Simulation summary

NdScSi (I4/mmm) by r²SCAN (remark: 4f moments left out) -> relative change in magnetic moment per unit volumetric strain, (dM/M)/(dV/V) 0.17, bulk modulus under hydrostatic loading 71.9 GPa
FeIr5 (P-62m) by r²SCAN -> relative change in magnetic moment per unit volumetric strain, (dM/M)/(dV/V) 0.75, bulk modulus under hydrostatic loading 325 GPa
Sc4C2Bi (R-3m) by r²SCAN -> relative change in magnetic moment per unit volumetric strain, (dM/M)/(dV/V) 0.45, bulk modulus under hydrostatic loading 88.7 GPa
MnNbSe4 (C2/m) by r²SCAN+rVV10 -> relative change in magnetic moment per unit volumetric strain, (dM/M)/(dV/V) 0.46, bulk modulus under hydrostatic loading 31.9 GPa